DFT results

compound; symmetry; case; functional; remark; ⁶⁹Ga quadrupole coupling constant [MHz]; Voronoi spin population of the atom [electrons]
wurtzite GaN; P63mc; complex of the gallium vacancy and an oxygen atom occupying a nitrogen lattice site, charge 0, spin 1, about Cs symmetry, nucleus: Ga with 4 N at 1.92 to 1.95 Å, 1.92 Å from the atom with the most spin, mean of 2 alike, the higher in isotropic coupling's size of 2 such; r2SCAN on HSE06 geometries; the ground state is unsure; 10.7; -0.007